HSE06 hybrid DFT gives La-site Mn (MnLa) in A-lanthana (total magnetic moment 3 μB for q = +1 and 4 μB for q = 0, metastable configuration at q = +1) (remark: one charge is never the lowest (negative U); may be a broken-symmetry spin state; from an extrapolated curve; such values missed their lab check) a structural relaxation energy of the q = +1 state from the atomic positions of the q = 0 state of 0.94 eV and a dimensionless Huang–Rhys coupling constant S for the defect relaxing in charge state +1 from its charge 0 geometry of 35.
r2SCAN meta-GGA predicts that an O vacancy (VO) in ferroelectric orthorhombic hafnia (O site with Hf coordination number 4 and average bond distance 2.18 Å, supercell moment 1 μB for charge +1, 0 μB for charge 0, metastable atomic arrangement for charge +1) (remark: such values missed their lab check) has a structural relaxation energy of the q = +1 state from the atomic positions of the q = 0 state of 0.97 eV, a dimensionless Huang–Rhys coupling constant S for the defect relaxing in charge state +1 from its charge 0 geometry of 32, an effective mode energy in charge state +1, one-dimensional +1/0 configuration coordinate of 24 meV, a structural relaxation energy of the q = 0 state from the atomic positions of the q = +1 state of 0.94 eV, a dimensionless Huang–Rhys coupling constant S for the defect relaxing in charge state 0 from its charge +1 geometry of 30 and an effective mode energy in charge state 0, one-dimensional +1/0 configuration coordinate of 24 meV.
HSE06 hybrid DFT predicts that Mg on Si's site in diamond cubic Si (Fd-3m) (net spin 2 μB at charge 0 and 1 μB at charge -1) (remark: the spin is unsure; such values missed their lab check) has a structural relaxation energy of the q = 0 state from the atomic positions of the q = -1 state of 0.12 eV, a dimensionless Huang–Rhys coupling constant S for the defect relaxing in charge state 0 from its charge -1 geometry of 5.7, an effective mode energy in charge state 0, one-dimensional 0/-1 configuration coordinate of 21 meV, a structural relaxation energy of the q = -1 state from the atomic positions of the q = 0 state of 0.15 eV, a dimensionless Huang–Rhys coupling constant S for the defect relaxing in charge state -1 from its charge 0 geometry of 5.6 and an effective mode energy in charge state -1, one-dimensional 0/-1 configuration coordinate of 27 meV.
DD-r2SCAN predicts that Sr on Ga's site in wurtzite GaN (P63mc) (net spin 1 μB at charge 0 and 0 μB at charge -1) (remark: such values missed their lab check) has a structural relaxation energy of the q = 0 state from the atomic positions of the q = -1 state of 0.61 eV, a dimensionless Huang–Rhys coupling constant S for the defect relaxing in charge state 0 from its charge -1 geometry of 19, an effective mode energy in charge state 0, one-dimensional 0/-1 configuration coordinate of 27 meV, a structural relaxation energy of the q = -1 state from the atomic positions of the q = 0 state of 0.69 eV, a dimensionless Huang–Rhys coupling constant S for the defect relaxing in charge state -1 from its charge 0 geometry of 20 and an effective mode energy in charge state -1, one-dimensional 0/-1 configuration coordinate of 29 meV.
HSE06 hybrid DFT predicts that a B interstitial defect (Bᵢ) in beta-silicon nitride (#176) (remark: a lower state may be missing; the guest may have taken a host atom's site; this method missed its lab check on levels) has a reorganization energy for hole capture by the q = 0 defect of 0.92 eV, an average phonon energy for hole capture in charge state 0 of 69 meV, a lower bound on the Huang–Rhys factor S for hole capture in charge state 0 of 13.4, a classical nonradiative hole-trapping barrier (defect charge 0 before capture) of 1.79 eV, a free-to-bound emission peak (radiative hole capture, initial q = 0) of 2.56 eV and a FWHM at 300 K of the luminescence from hole capture by a centre of charge 0 of 0.63 eV.
HSE06 hybrid DFT predicts that a N interstitial defect (Nᵢ) in 4H-silicon carbide (total spin moment of 0 μB in the +1 charge state and 1 μB in the 0 charge state) (remark: such values missed their lab check) has a structural relaxation energy of the q = +1 state from the atomic positions of the q = 0 state of 0.45 eV, a dimensionless Huang–Rhys coupling constant S for the defect relaxing in charge state +1 from its charge 0 geometry of 5.9, an effective mode energy in charge state +1, one-dimensional +1/0 configuration coordinate of 69 meV, a structural relaxation energy of the q = 0 state from the atomic positions of the q = +1 state of 0.49 eV, a dimensionless Huang–Rhys coupling constant S for the defect relaxing in charge state 0 from its charge +1 geometry of 6.2 and an effective mode energy in charge state 0, one-dimensional +1/0 configuration coordinate of 74 meV.
HSE06 hybrid DFT gives an Au interstitial defect (Auᵢ) in low quartz (silica) (total magnetic moment 1 μB for q = 0 and 0 μB for q = -1, metastable configuration at q = -1) (remark: one charge is never the lowest (negative U); such values missed their lab check) a structural relaxation energy of the q = 0 state from the atomic positions of the q = -1 state of 1.22 eV, a dimensionless Huang–Rhys coupling constant S for the defect relaxing in charge state 0 from its charge -1 geometry of 32, an effective mode energy in charge state 0, one-dimensional 0/-1 configuration coordinate of 30 meV, a structural relaxation energy of the q = -1 state from the atomic positions of the q = 0 state of 1.37 eV, a dimensionless Huang–Rhys coupling constant S for the defect relaxing in charge state -1 from its charge 0 geometry of 33 and an effective mode energy in charge state -1, one-dimensional 0/-1 configuration coordinate of 34 meV.
DD-RSH-CAM predicts that Se-site Si (SiSe) in 2H-molybdenum diselenide (remark: unreliable, as a larger cell changes the relaxation energy greatly) has an E_rel (e⁻ capture at q = 0) of 0.36 eV and an average phonon energy for electron capture in charge state 0 of 33 meV.
r2SCAN meta-GGA gives Al-site Ca (CaAl) in alpha-aluminum oxide (total spin moment of 2 μB in the +1 charge state and 1 μB in the 0 charge state) (remark: from an extrapolated curve; such values missed their lab check) a structural relaxation energy of the q = +1 state from the atomic positions of the q = 0 state of 0.52 eV and a dimensionless Huang–Rhys coupling constant S for the defect relaxing in charge state +1 from its charge 0 geometry of 7.1.
HISS gives O-site N (NO) in IGZO (#10) (ordered-cation cell, O site, neighbours 2 Ga + 2 Zn, d_avg = 1.99 Å, M = 2 μB (q = +1), M = 1 μB (q = 0), metastable at q = 0) (remark: one charge is never the lowest (negative U); such values missed their lab check) a structural relaxation energy of the q = +1 state from the atomic positions of the q = 0 state of 0.94 eV, a dimensionless Huang–Rhys coupling constant S for the defect relaxing in charge state +1 from its charge 0 geometry of 26, an effective mode energy in charge state +1, one-dimensional +1/0 configuration coordinate of 30 meV, a structural relaxation energy of the q = 0 state from the atomic positions of the q = +1 state of 1.11 eV, a dimensionless Huang–Rhys coupling constant S for the defect relaxing in charge state 0 from its charge +1 geometry of 28 and an effective mode energy in charge state 0, one-dimensional +1/0 configuration coordinate of 35 meV.